DFT-r2SCAN predicts that a dilute Tl solute in CoIr2 (space group Immm) has an Ir-site substitutional solution enthalpy of Tl of 1.89 eV, a solution energy of Tl on the Ir site at saturation of 1.89 eV and a volume change per Tl atom substituting for Ir of 7.6 Å3.